Formula & Symmetry & Functional & Remark & Magnetic moment [μB/atom] \\
\hline
MoEr2O6 & C2/c & HSE06 hybrid DFT & 4f moments left out & 0.00 \\